Computed values

With r²SCAN, we obtain for Sr6YGa(BO3)6 [R-3] a density of 4.40 g/cm³, an E_compound − E_competing phases of -16 meV/atom and a cohesive energy (E_coh) of 6.36 eV per atom.
Calculations on Ba4P2O [Cmce] with r2SCAN+rVV10 yield a density of 4.74 g/cm³, an E_compound − E_competing phases of -14 meV/atom and a cohesive energy (E_coh) of 4.41 eV per atom.